Calculations on a neutral Sn antisite on the Hg site in SnHgBaS4 [No. 40] (vs. pure elements, 28 atoms/cell) with WC (remark: doubtful: it includes the strain energy of another functional's geometry) yield a defect formation energy of -0.01 eV.

With vdW-DF2, we obtain for Al substituting for P (site 1 of 5) in BeP2 [C2/c] (1 in 16) (remark: doubtful: it includes the strain energy of another functional's geometry) a substitution energy of 1.60 eV.